[DFT-HSE06] alpha-niobium(IV) oxide (#88), hydrogen at the oxygen position (H_O), Wyckoff position 16f, coordinated by 3 Nb at 2.04 Å on average: minimum H–Nb interatomic distance in charge state +1 = 1.93 Å, H off-site displacement, q = +1 = 0.14 Å, minimum H–Nb interatomic distance in charge state 0 = 1.93 Å, H off-site displacement, q = 0 = 0.16 Å, minimum H–Nb interatomic distance in charge state -1 = 1.90 Å, H off-site displacement, q = -1 = 0.18 Å